r²SCAN gives tetragonal Ce$_{2}$PS (space group I4$_{1}$/amd, tetragonal) a reflectance (450 nm) of 25 %, a reflectance (550 nm) of 23 %, a reflectance (633 nm) of 23 % and a reflectance (650 nm) of 22 %.
r²SCAN gives tetragonal SnAgMg (space group I4/mmm, tetragonal) a reflectance (450 nm) of 81 %, a reflectance (550 nm) of 85 %, a reflectance (633 nm) of 87 % and a reflectance (650 nm) of 87 %.